DFT results

We ran DFT (LDA) on a V(Hf)^{×} center (site 1 of 3) in Hf3Ti2Se9Te in #156 (45-atom cell, chemical potentials of the pure elements) (remark: doubtful: it includes the strain energy of another functional's geometry) and found that its formation energy is 7.1 eV.
When a neutral Cd interstitial in CdGeTeO6 in P312 (27-atom cell, from the pure elements) is calculated with DFT-r2SCAN, the formation energy is 2.8 eV.
We ran DFT-PBEsol on a V(Co)^{×} center in intermetallic CoCuAl in #156 (27-atom cell, chemical potentials of the pure elements) and found that its formation energy is 1.3 eV.
We ran DFT-PBEsol on an In(Ga)^{×} center (site 1 of 5) in a sheet of InGa5TeSe5 (36-atom cell, chemical potentials of the pure elements) and found that its formation energy is 0.3 eV.
When a La(i)^{×} center in intermetallic Mg2LaZn4 in #139 (28-atom cell, chemical potentials of the pure elements) is calculated with DFT-HSE06 (remark: doubtful: it includes the strain energy of another functional's geometry), the formation energy is 5.5 eV.
When a Ti(Sr)^{×} center (site 1 of 2) in strontium titanium tin oxide (Sr3Ti2SnO9) in #164 (30-atom cell, chemical potentials of the pure elements) is calculated with r2SCAN-L (remark: doubtful: it includes the strain energy of another functional's geometry), the formation energy is 4.2 eV.
We ran DFT-r2SCAN on a C(i)^{×} center in intermetallic Ti3W5 in #12 (supercell size: 24 atoms, chemical potential limit: Ti-rich) and found that its formation energy is -1.0 eV.
When a neutral Ba vacancy (14-fold site) in Ba5Ge2Bi in I4/mcm (32-atom cell, from the pure elements) is calculated with DFT-r2SCAN, the formation energy is 0.5 eV.
When a neutral N interstitial in Mg7In in C2/m (32-atom cell, Mg-rich) is calculated with DFT-r2SCAN, the formation energy is -0.8 eV.
When a V(W)^{×} center in TaWSe3Te in #44 (24-atom cell, chemical potentials of the pure elements) is calculated with DFT (LDA) (remark: doubtful: it includes the strain energy of another functional's geometry), the formation energy is 3.1 eV.
We ran r2SCAN+SOC on an Au(Ir)^{×} center in intermetallic Ir2AuZn3 in #65 (24-atom cell, chemical potentials of the pure elements) (remark: doubtful: it includes the strain energy of another functional's geometry) and found that its formation energy is 0.2 eV.
We ran vdW-DF-cx on a V(Cd)^{×} center in Cd4Hg2S5Te in #21 (24-atom cell, chemical potentials of the pure elements) (remark: doubtful: it includes the strain energy of another functional's geometry) and found that its formation energy is 3.1 eV.
When a B(i)^{×} center in titanium nickel antimonide (Ti2Ni9Sb) in #123 (48-atom cell, chemical potentials of the pure elements) is calculated with DFT-r2SCAN, the formation energy is 0.2 eV.
When a V(Si)^{×} center (site 4 of 7) in GeSi7 in #12 (supercell size: 48 atoms, chemical potential limit: Ge-rich) is calculated with PET-MAD-S 1.6 (machine-learned potential), the formation energy is 3.9 eV.
We ran optB88-vdW on a Li(i)^{×} center in half-Heusler NbIrGe (24-atom cell, chemical potentials of the pure elements) (remark: doubtful: it includes the strain energy of another functional's geometry) and found that its formation energy is 0.2 eV.
When a V(Hf)^{×} center (site 3 of 3) in hafnium niobium carbide (Hf6NbC7) in #166 (42-atom cell, chemical potentials of the pure elements) is calculated with r2SCAN+rVV10, the formation energy is 10.2 eV.
We ran DFT (LDA) on a Ga(Sb)^{×} center (site 2 of 3) in Ga4AlAs2Sb3 in #8 (30-atom cell, chemical potentials of the pure elements) (remark: doubtful: it includes the strain energy of another functional's geometry) and found that its formation energy is 1.4 eV.
When a V(Se)^{×} center (site 2 of 4) in zinc selenide in #160 (supercell size: 32 atoms, chemical potential limit: Se-rich) is calculated with r2SCAN+D3(BJ) (remark: doubtful: it includes the strain energy of another functional's geometry), the formation energy is 4.2 eV.
We ran DFT-PBEsol on a V(Y)^{×} center (site 1 of 2) in yttrium scandium nitride (YScN2) in #47 (24-atom cell, chemical potentials of the pure elements) (remark: doubtful) and found that its formation energy is 9.1 eV.
When a V(Pd)^{×} center in intermetallic Y2PdGa in #225 (32-atom cell, chemical potentials of the pure elements) is calculated with r2SCAN+SOC, the formation energy is 1.9 eV.
When a Hg(Te)^{×} center (next to 2 Cd and 2 Hg) in Cd4HgS3Te2 in #8 (30-atom cell, chemical potentials of the pure elements) is calculated with r2SCAN+SOC (remark: doubtful: it includes the strain energy of another functional's geometry), the formation energy is 1.9 eV.
When a V(Si)^{×} center (site 1 of 3) in lanthanum platinum silver silicide (La2Pt3AgSi4) in #115 (40-atom cell, chemical potentials of the pure elements) is calculated with MACE-MPA-0 (machine-learned potential), the formation energy is 1.6 eV.
When an Al(Ga)^{×} center (site 2 of 6) in Ga3AlN3P in #156 (48-atom cell, chemical potentials of the pure elements) is calculated with DFT-PBEsol, the formation energy is -0.8 eV.
When a V(Hf)^{×} center (site 2 of 2) in hafnium zirconium oxide (Hf3ZrO8) in #12 (36-atom cell, chemical potentials of the pure elements) is calculated with DFT-PBEsol, the formation energy is 17.7 eV.